Calculated properties

crystal; space group; system; theory; remark; result
Al4Pd4Ca3; I-42m; -; HSE06; -; D(E) averaged from about 0.4 eV below to about 0.4 eV above EF 0.410 states/eV per atom
Al3Ga2In2N7; Cm; -; PET-OMAD-S (machine-learned potential); -; "isotropic aggregate VP 7.248 km/s; isotropic aggregate VS 3.969 km/s; θD^el 575.2 K"
Cd3PbSe2S2; Pmm2; -; PBEsol; doubtful; directionally averaged hole effective mass (harmonic mean) 1.312 m0
VHfTaC3; I4mm; (100) surface, 9.4 Å film; r2SCAN+rVV10; -; surface energy γ 3.52 J/m2
CrTi3HfN4; Cm; -; HSE03; -; "D(E) averaged from about 0.4 eV below to about 0.4 eV above EF 0.344 states/eV per atom; spin polarisation in the vicinity of the Fermi level -20.28 %; maximum site-projected spin moment 2.480 Bohr magnetons"
AlZnAuSc; F-43m; (110)-oriented surface, film thickness 4.5 Å; r2SCAN+D3(BJ)-ATM+SOC; -; work function φ 4.15 eV
CoFe5Mn2; I4mm; -; PET-OMat-S (machine-learned potential); -; E_f 0.03 eV atom⁻¹
NiPdPt2Fe2; Cm; -; PBEsol+DMFT; -; "long-time d-shell moment in the paramagnet (maximum over sites) 2.744 Bohr magnetons; maximum equal-time d-shell moment 2.918 Bohr magnetons"
Ta2ZrMgO8; P2; neutral missing Ta atom (site 1 of 2), periodic cell with 24 atoms; r2SCAN+D3(BJ); -; "total spin magnetic moment of the cell 5 Bohr magnetons; maximum site-projected spin moment 1.134 Bohr magnetons"
La6PAs5; C2/m; (010)-oriented surface, film thickness 12.9 Å; HSE06; doubtful: it includes the strain energy of another functional's geometry; surface energy γ 1.17 J/m2
AlGa2As3; Cc; (010)-oriented surface, film thickness 10.4 Å; r2SCAN; -; ionization potential 5.30 eV
Ni2Mo; -; slab model of the (001) surface, film thickness ca. 8 Å, {0001} surface in the underlying hexagonal setting, Cu substitution at the outermost Ni positions; PBEsol; -; D(E) averaged from about 0.2 eV below to about 0.2 eV above EF 0.567 states/eV per atom
TaTi5N6; C2/m; -; r2SCAN; -; E_f -1.81 eV atom⁻¹
MoTi4HfN6; C2/m; (100)-oriented surface, film thickness 4.5 Å; r2SCAN+D3(BJ)-ATM; -; surface energy γ 3.17 J/m2
BiAu3Mg4; R-3m; -; MACE-MPA-0 (machine-learned potential); -; "second-order elastic constant C44 14.04 GPa; Poisson's ratio (Voigt–Reuss–Hill average) 0.373"
ordered BiSe0.5S1.5; Cm; -; r2SCAN+rVV10; doubtful: it includes the strain energy of another functional's geometry; mixing enthalpy with respect to C2/m BiSe2 and C2/m BiS2 3.919 meV/atom
GaRh2V; P4/mmm; Ru incorporated on the Rh sublattice, 1-in-16 replacement; PBEsol; -; D(E) averaged from about 0.4 eV below to about 0.4 eV above EF 0.684 states/eV per atom
Co3Ga; -; (100) film, about 7 Å thick, with Sn for the outermost Ga; PBEsol; -; total magnetic moment per atom 0.99 μB per atom
InAuMgCa; C2/m; -; PBEsol+D3(BJ); doubtful: it includes the strain energy of another functional's geometry; E_f -0.54 eV atom⁻¹
ScKSe2; -; slab model of the (11-20) surface, thickness: approx. 14 Å, indexing: ordered cell; r2SCAN; -; ionization potential 4.60 eV
Bi2Pb2S3Po2; P-3m1; neutral H at an interstitial site, periodic cell with 36 atoms; HSE06; doubtful: the cell's symmetry or starting geometry may have kept it from a lower structure; "computed largest spacing between adjacent energy levels near the Fermi level 0.460 eV; computed E_LUMO − E_HOMO 0.460 eV; total spin magnetic moment of the cell 1 Bohr magnetons; maximum site-projected spin moment 0.598 Bohr magnetons"
Cu9AuPd2; P4/mmm; Pt incorporated on the Cu sublattice (site 2 of 4), 1-in-36 replacement; HSE06; -; D(E) averaged from about 0.4 eV below to about 0.4 eV above EF 0.222 states/eV per atom
RhNbP; Pnma; neutral Nb-on-Rh antisite, periodic cell with 24 atoms; r2SCAN; -; D(E) averaged from about 0.4 eV below to about 0.4 eV above EF 0.513 states/eV per atom
OsCoSr2O6; I4/m; (100)-oriented surface, film thickness 8.2 Å; SOGGA; -; total magnetic moment per atom 0.36 μB per atom
Co3Ir5Ru4; P3m1; -; SevenNet-l3i5 (machine-learned potential); -; E_f 0.00 eV atom⁻¹
CoTeO3; Pnma; (100)-oriented surface, film thickness 12.0 Å; HSE06; not the ground state; computed VBM–CBM gap 3.58 eV
Sn3TeSeS4; -; ultrathin sheet; TPSS; -; E_f -0.39 eV atom⁻¹
Sn3ZnAu3; R-3; -; PBEsol; -; lowest optical phonon frequency at Γ (imaginary shown as negative) 17.93 cm-1
WMo2TaS8; Imm2; -; r2SCAN+D3(BJ); -; average distance d_avg from W to the 6 nearest atoms 2.410 Å
Y8GeP3Te4; R-3m; I substituting for Te (site 1 of 2), 1 in 8; LDA; -; D(E) averaged from about 0.4 eV below to about 0.4 eV above EF 0.354 states/eV per atom
Sc2N; P63mc; (11-20) surface, 6.4 Å film; r2SCAN; doubtful: the cells may differ in a second way, such as a distortion that only some of them made, so their differences needn't come from the stated change; surface energy γ 1.72 J/m2
TaBiO4; P-1; Zn incorporated on the Bi sublattice (site 2 of 2), 1-in-4 replacement; WC; doubtful: the moment doesn't fit the electron count, so bands are partly filled on this k-mesh; "total spin magnetic moment of the cell 0.820 Bohr magnetons; maximum site-projected spin moment 0.133 Bohr magnetons"